Task: estimate the r2SCAN result for HfZr4Ta2Nb3Al30 (I4mm).
Answer: heat of formation -0.45 eV per atom

Q: What does HSE06 with spin-orbit coupling where it matters, at 300 K give for wurtzite cadmium monosulfide (P6₃mc)?
A: The HSE06 electron DOS mass is 0.18 m_0.

Task: estimate the r2SCAN+rVV10 with HSE06 band edges result for a CaF₂(111) (Fm3̄m)/SiO₂(101) (P4₁2₁2) stack.
Answer: VBM of CaF₂ relative to SiO₂ -0.843 eV and CBM of CaF₂ relative to SiO₂ 1.09 eV

Task: estimate the r2SCAN+rVV10 result for R-3m SrCN2(11-20) on I-42d CuBS2(101).
Answer: interfacial work of separation 0.900 J/m^2, shortest distance across the interface 1.87 Å and interface dipole barrier -1.72 eV

Q: What does r2SCAN+rVV10 give for TaO₂(100) (P4₂/mnm) deposited on CuCrO₂(112̄0) (R3̄m)?
A: The shortest distance across the interface is 1.91 Å and the interface dipole barrier is 0.562 eV.

Q: What does r2SCAN+rVV10 with HSE06 band edges give for Pd(111) on ZrO2(001) (tetragonal zirconia structure)?
A: The ΦBn is 1.79 eV.

Task: estimate the r2SCAN+rVV10 result for AlN(112̄0) (P6₃mc) deposited on BiGaO₃(010) (Pcca).
Answer: interfacial work of separation 1.34 J/m^2, shortest distance across the interface 1.82 Å and interface dipole barrier 2.00 eV

Q: What does r2SCAN+rVV10 with HSE06 band edges give for the PtCoO₂(011̄2) (R3̄m)/ZnSe(110) (F4̄3m) contact (remark: this method failed a lab check: a barrier's change between two metals on one substrate)?
A: The ΦBn is 1.20 eV and the ΦBp is 1.14 eV.

Task: estimate the r2SCAN+rVV10 with HSE06 band edges result for Fm-3m MgS(100) on Ia-3 In2O3(100).
Answer: VBM of MgS relative to In₂O₃ 0.926 eV and CBM of MgS relative to In₂O₃ 2.16 eV

Q: What does r2SCAN give for TaOs4Al3 (Pmma)?
A: The total magnetic moment per atom is 0.00 μ_B/atom.

Q: What does r2SCAN+rVV10 give for Fm-3m ThO2(110) on Pnma La2TiO5(001)?
A: The interfacial work of separation is 2.44 J/m^2, the shortest distance across the interface is 1.97 Å and the interface dipole barrier is -0.193 eV.

Task: estimate the r2SCAN+rVV10 with HSE06 band edges result for the C(0001) (P6₃/mmc)/NaCl(100) (Fm3̄m) contact (remark: this method failed a lab check: a barrier's change between two metals on one substrate).
Answer: ΦBn 3.57 eV and ΦBp 3.11 eV

Task: estimate the r2SCAN+rVV10 result for TiN(100) (Fm3̄m) deposited on NaH(100) (Fm3̄m) (remark: this method failed a lab check: work of separation).
Answer: interfacial work of separation 0.467 J/m^2

Task: estimate the r2SCAN+rVV10 result for BaNbO₃(110) (Pm3̄m) deposited on Mo₂N(001) (I4₁/amd), lattice match 3.
Answer: interfacial work of separation 1.99 J/m^2, shortest distance across the interface 2.01 Å and CPD -0.717 eV

Task: estimate the r2SCAN+rVV10 with HSE06 band edges result for R-3 Y6WO12(11-20) on R-3 In6WO12(11-20).
Answer: VBM of Y₆WO₁₂ relative to In₆WO₁₂ 0.521 eV and CBM of Y₆WO₁₂ relative to In₆WO₁₂ 1.22 eV

Q: What does r2SCAN+rVV10 give for 4H SiC(101̄0) deposited on SrAu₂O₄(100) (I4₁/a)?
A: The interfacial work of separation is 4.21 J/m^2, the shortest distance across the interface is 1.35 Å and the interface dipole barrier is -0.0323 eV.